Calculated properties

a-InGaZnO₄ cooled at a rate of 270 × 10¹² K/s, O atom (bonded to 1 In, 1 Ga and 1 Zn; 3.79 Å from the defect) at interstitial H (charge +1; as a hydroxyl; nearest metals Ga at 2.3 Å, Ga at 2.7 Å, Zn at 2.7 Å, In at 2.8 Å and Zn at 3.0 Å)
functional: r²SCAN
remark: such values missed their lab check; a learned potential made the glass
C_Q(¹⁷O): 3.91 MHz
ηQ: 0.69